Simulation summary

With r2SCAN meta-GGA, we obtain for tetragonal CrNi6Ga (space group P4/mmm) an interband part of Im ε(ω) at a photon energy of 0.5 eV of 49, an interband part of Im ε(ω) at a photon energy of 0.75 eV of 59, an interband part of Im ε(ω) at a photon energy of 1 eV of 69, an interband part of Im ε(ω) at a photon energy of 1.25 eV of 58, an interband part of Im ε(ω) at a photon energy of 1.5 eV of 44 and an interband part of Im ε(ω) at a photon energy of 2 eV of 31.